* RbAuHfTe₃ in No. 11: r²SCAN+rVV10 cell volume per atom 31.2 A^3/atom